Computed values

SnGa3Ir4Ca2 (P-4m2), neutral Sn on the Ir site (SnIr) (site 2 of 3), 30-atom cell, from the pure elements; SevenNet-0 (machine-learned potential); defect formation energy -0.10 eV
TlFr4F5 (I4), neutral missing F atom (VF) (5-fold site), 40-atom cell, from the pure elements; DFT (LDA) (remark: doubtful: it includes the strain energy of another functional's geometry); defect formation energy 5.27 eV
Tl2PbHfS4 (C2/c), neutral Pb-on-Tl antisite, 32-atom cell, from the pure elements; DFT-HSE06 (remark: doubtful: it includes the strain energy of another functional's geometry); defect formation energy 1.16 eV
VMo2TaS8 (Imm2), neutral Ta-on-Mo antisite, 24-atom cell, from the pure elements; r2SCAN+rVV10 (remark: doubtful: it includes the strain energy of another functional's geometry); defect formation energy -0.62 eV
BaCa4Te5 (C2/m), neutral Te vacancy (next to 6 Ca), 30-atom cell, from the pure elements; DFT-PBEsol (remark: doubtful); defect formation energy 3.91 eV
NbW3Se5Te3 (P3m1), neutral W interstitial, 36-atom cell, from the pure elements; rVV10; defect formation energy 3.05 eV
Na2YInI6 (R3), neutral Na vacancy (site 2 of 2), 30-atom cell, from the pure elements; DFT (LDA) (remark: doubtful: it includes the strain energy of another functional's geometry); defect formation energy 2.91 eV
GaZn2Pd4Mg (P4/mmm), neutral Ga on the Zn site (GaZn) (next to 4 Mg and 8 Pd), 32-atom cell, from the pure elements; DFT-r2SCAN; defect formation energy -0.06 eV
Hf2Zr5C3N4 (Cm), neutral N vacancy (site 4 of 4), 42-atom cell, from the pure elements; DFT-PBEsol; defect formation energy 3.12 eV
Pd5PtSr4P6 (Immm), neutral Sr self-interstitial (Sr_i), 32-atom cell, from the pure elements; DFT-HSE06 (remark: doubtful: it includes the strain energy of another functional's geometry); defect formation energy 3.48 eV
Hg2Zn5S6Te (R3m), neutral Zn vacancy (site 5 of 5), 42-atom cell, from the pure elements; DFT-r2SCAN (remark: doubtful); defect formation energy 1.95 eV
Zn3S2Te (Imm2), neutral Te vacancy, 30-atom cell, from the pure elements; DFT-PBEsol; defect formation energy 2.43 eV
Ga4InAu3Ca2 (P-4m2), neutral Ca on the Au site (CaAu) (5-fold site), 30-atom cell, from the pure elements; BEEF-vdW (remark: doubtful: it includes the strain energy of another functional's geometry); defect formation energy 2.30 eV
CuY3Mg3Ge2 (P-62m), neutral H interstitial (H_i), 27-atom cell, from the pure elements; DFT (LDA) (remark: doubtful: it includes the strain energy of another functional's geometry); defect formation energy -0.50 eV
Nb2Mo2S7Se (P3m1), neutral S vacancy (site 6 of 7), 36-atom cell, from the pure elements; r2SCAN+D3(BJ); defect formation energy 3.58 eV
AlGa2Ni (P21/m), neutral missing Al atom (VAl), 24-atom cell, from the pure elements; DFT-HSE06 (remark: doubtful: it includes the strain energy of another functional's geometry); defect formation energy 1.02 eV
Zn4S2SeTe (I-4), neutral Li interstitial (Li_i), 32-atom cell, from the pure elements; PET-OMat-S+D3(BJ) (machine-learned potential); defect formation energy -0.20 eV
Sr2As (I4/mmm), neutral missing Sr atom (VSr) (8-fold site), 30-atom cell, As-rich; r2SCAN+D3(BJ) (remark: doubtful: it includes the strain energy of another functional's geometry); defect formation energy -1.78 eV
Cu2Pt2La3Ge4 (Immm), neutral La self-interstitial (La_i), 33-atom cell, from the pure elements; r2SCAN+SOC (remark: doubtful: it includes the strain energy of another functional's geometry); defect formation energy 2.69 eV
CoRuP2 (P21/m), neutral P-on-Ru antisite, 32-atom cell, from the pure elements; vdW-DF-cx (remark: doubtful: it includes the strain energy of another functional's geometry); defect formation energy 2.44 eV
AsP3 (R3), neutral As-on-P antisite, 36-atom cell, As-rich; PET-OMat-S (machine-learned potential); defect formation energy 0.14 eV
NbCo4Pt (F-43m), neutral Pt-on-Co antisite, 24-atom cell, from the pure elements; SevenNet-0 (machine-learned potential); defect formation energy -0.43 eV
keutschite (Cu2AgAsS4), neutral S on the As site (SAs), 40-atom cell, from the pure elements; DFT (LDA) (remark: doubtful: it includes the strain energy of another functional's geometry); defect formation energy 1.53 eV
CaAgZn4 (F-43m), neutral Zn vacancy, 24-atom cell, from the pure elements; r2SCAN-L (remark: doubtful: it includes the strain energy of another functional's geometry); defect formation energy 0.14 eV
Cs2MgCdP2 (P-4m2), neutral Cs interstitial, 24-atom cell, from the pure elements; DFT-r2SCAN; defect formation energy 3.87 eV
CdCa2As2 (Cmc21), neutral missing As atom (VAs) (6-fold site), 30-atom cell, from the pure elements; r2SCAN+D3(BJ) (remark: doubtful: it includes the strain energy of another functional's geometry); defect formation energy 2.92 eV
Rh4RuV3 (Amm2), neutral missing vanadium atom (Va_V) (site 1 of 3), 32-atom cell, from the pure elements; r2SCAN+rVV10 (remark: doubtful: the cells may be in different spin or electronic states, so their differences needn't come from the stated change); defect formation energy 2.51 eV
Nb2Zr2C3 (R3m), neutral missing C atom (VC) (site 3 of 3), 28-atom cell, from the pure elements; PET-OMat-S (machine-learned potential); defect formation energy 1.58 eV
Ga2In2SeTe3 (P3m1), neutral missing Se atom (VSe), 32-atom cell, from the pure elements; PET-OMat-S+D3(BJ) (machine-learned potential); defect formation energy 2.47 eV
TaIrCoAl (R3m), neutral H interstitial, 32-atom cell, from the pure elements; DFT-r2SCAN (remark: doubtful: it includes the strain energy of another functional's geometry); defect formation energy 1.30 eV
SrZn2Al6 (P4/mmm), neutral Sr vacancy, 36-atom cell, from the pure elements; DFT-r2SCAN; defect formation energy 2.56 eV
Al3Cu2Sr (Cmcm), neutral Cu on the Al site (CuAl) (8-fold site), 24-atom cell, from the pure elements; DFT-PBEsol; defect formation energy 0.39 eV